Calculated properties

Compound	Case	Method	Remark	Free energy change of the reaction at 25 °C with every gaseous species at 1 bar [eV]	Free energy change of the reaction at 400 °C with every gaseous species at 1 bar [eV]	Free energy change of the reaction at 900 °C with every gaseous species at 1 bar [eV]
SiN:H (Si-rich, amorphous, H content 13 at.%, model Si52N56H16)	reaction Si-N + HBr → Si-Br + H-N of one molecule with one Si-N bond, at one 1.82 Å bond picked as typical, with the attacked Si bonded to 3 N and 1 Si, and the leaving N to 3 Si at angles of 104° and 113° to the bond	r2SCAN+rVV10	this method missed its lab check on reaction energies; the glass is a bond-switching model; the molecule falls apart with no barrier; the attacked bond doesn't fully break	0.68	1.30	2.09
ordinary-density a-SiO2 constructed with a bond-switching algorithm	reaction Si-O + HBr → Si-Br + H-O of one molecule with one Si-O bond, one site chosen for a low-lying TS, d(Si–O) = 1.62 Å, ∠Si–O–Si = 122°, 4 O on the attacked Si, 2 Si on the leaving O	r2SCAN+rVV10	this method missed its lab check on reaction energies; the glass is a bond-switching model; the attacked bond doesn't fully break	0.95	1.55	2.32
LaAlO3 in non-crystalline form	reaction Al-O + HF → Al-F + H-O of one molecule with one Al-O bond, at a single typical bond 1.77 Å long, where the attacked aluminum has 4 Al–O bonds and the leaving oxygen has 1 O–Al and 3 O–La bonds, the reacting one at 98°, 101° and 139° to the others	r2SCAN+rVV10	this method missed its lab check on reaction energies; a learned potential made the glass; other bonds change too; the search is unsure in glasses with a metal; the molecule falls apart with no barrier; the attacked bond doesn't fully break; includes a lasting rearrangement of the glass	0.25	0.84	1.60
amorphous Ga2O3	reaction Ga-O + NH3 → Ga-NH2 + H-O of one molecule with one Ga-O bond, at one 1.78 Å bond picked for a low transition state, with the attacked Ga bonded to 4 O, and the leaving O to 2 Ga at an angle of 140° to the bond	r2SCAN+rVV10	this method missed its lab check on reaction energies; a learned potential made the glass; other bonds change too; the search is unsure in glasses with a metal; the attacked bond doesn't fully break	-0.01	0.66	1.51